First-principles data

With transition-state theory on rev-vdW-DF2//r²SCAN+rVV10, we obtain for the reaction [C2H3O2]* + Ru(chd)(CO)3 → [C2H3O2]Ru(chd)(CO)2* + CO (Ru(chd)(CO)3 = tricarbonyl(1,3-cyclohexadiene)ruthenium) at a full inhibitor layer of acetic acid (bound by AcOH + OH* → C2H3O2* + H2O; 0.7 per nm²) on methylated amorphous SiO2 (a model of SiOCH), with 2.8 Si-CH3 and 1.4 OH per nm² (1.45 nm² cell, gas at 10 Pa) (remark: not checked against measurements; an unconfirmed saddle; one patch of a glass that a learned potential made; the slab may have a lower form; with estimated vibrations) a lg(r_net / s⁻¹) per site, competing pathways excluded, T = 150 °C of -17.7, a lg(r_net / s⁻¹) per site, competing pathways excluded, T = 250 °C of -14.4 and a lg(r_net / s⁻¹) per site, competing pathways excluded, T = 350 °C of -12.1. Calculations on the reaction [C5H9O2]* + Ru(tmm)(CO)3 → [C5H9O2]Ru(tmm)(CO)2* + CO (Ru(tmm)(CO)3 = tricarbonyl(trimethylenemethane)ruthenium) at a full inhibitor layer of pivalic acid (bound by tBuCOOH + NH2* → C5H9O2* + NH3; 3.4 per nm²), less one molecule per cell, on amorphous Si3N4 with 4.3 NH2 and 4.3 NH per nm² (1.16 nm² cell, gas at 10 Pa) with transition-state theory on r²SCAN+rVV10 (remark: not checked against measurements; its edge-sharing tetrahedra may be unusually reactive; one patch of a glass that a learned potential made; the slab has a lower form; with estimated vibrations) yield a lg(r_net / s⁻¹) per site, competing pathways excluded, T = 150 °C of -14.9, a lg(r_net / s⁻¹) per site, competing pathways excluded, T = 250 °C of -12.1 and a lg(r_net / s⁻¹) per site, competing pathways excluded, T = 350 °C of -10.2.